Computed values

We ran ωB97M-V/SMD//B3LYP-D4 on the aqueous cleavage of the Zn-O bond of Zn(OH)(H2O)2-OSn(OH)3 (a cluster model of an oxide of In, Ga, Zn or Sn, such as IGZO or ITO) by acid hydrolysis with H3O⁺ (hydrolytic pathway, 1 M etchant, 3 added explicit waters) (remark: this method missed its lab check; the change with temperature is unreliable; a structure keeps a stray imaginary mode; the metal has fewer neighbors than in many solids, so may react far more easily than its film; the metal may hold too few waters; ωB97M-V's barriers on metals are below measured ones; forms with a further bridge, which can be much lower, were left out) and found that its Gibbs free energy barrier at 80 °C (largest rise from the reactants or any preceding minimum) is 37.7 kJ/mol, its log10 of the Eyring rate constant per bond (s⁻¹) at 80 °C and 1 M etchant is 7.3, its Gibbs free energy barrier at 160 °C (largest rise from the reactants or any preceding minimum) is 41.4 kJ/mol and its log10 of the Eyring rate constant per bond (s⁻¹) at 160 °C and 1 M etchant is 8.0. We ran ωB97M-V/SMD//B3LYP-D4 on H3O⁺-mediated Al–N bond hydrolysis in Al(OH)2(H2O)–NHAl(OH)2(H2O) (AlN cluster model) in aqueous solution (hydrolytic pathway, 1 M etchant, 3 added explicit waters) (remark: this method missed its lab check; the change with temperature is unreliable; the metal has fewer neighbors than in many solids, so may react far more easily than its film; the metal may hold too few waters; ωB97M-V's barriers on metals are below measured ones; forms with a further bridge, which can be much lower, were left out) and found that its Gibbs free energy barrier at 80 °C (largest rise from the reactants or any preceding minimum) is 61.6 kJ/mol, its log10 of the Eyring rate constant per bond (s⁻¹) at 80 °C and 1 M etchant is 3.8, its Gibbs free energy barrier at 160 °C (largest rise from the reactants or any preceding minimum) is 63.4 kJ/mol and its log10 of the Eyring rate constant per bond (s⁻¹) at 160 °C and 1 M etchant is 5.3. We ran ωB97M-V/SMD//B3LYP-D4 on the aqueous cleavage of the Si-Si bond of Si(SiH3)F2-SiH3 (a cluster model of silicon) by NH3 (3 further explicit waters, etchant at 1 mol/L, associative path) (remark: this method missed its lab check; the change with temperature is unreliable) and found that its Gibbs energy of activation at 80 °C taken as the largest increase from the reactants or any preceding minimum on or off the reaction path is 108.3 kJ/mol and its log10 of the Eyring rate constant per bond (s⁻¹) at 80 °C and 1 M etchant is -3.2. We ran ωB97M-V/SMD//B3LYP-D4 on Zr–O bond cleavage by F⁻ in the zirconium silicate cluster model Zr(OH)3-OSi(OH)3 in aqueous solution (3 additional explicit waters, etchant concentration 1 mol/L, via initial coordination of the entering group to the metal) (remark: this method missed its lab check; the change with temperature is unreliable; the metal has fewer neighbors than in many solids, so may react far more easily than its film; the metal may hold too few waters; ωB97M-V's barriers on metals are below measured ones; forms with a further bridge, which can be much lower, were left out) and found that its Gibbs free energy barrier at 80 °C (largest rise from the reactants or any preceding minimum) is 51.5 kJ/mol and its log10 of the Eyring rate constant per bond (s⁻¹) at 80 °C and 1 M etchant is 5.3.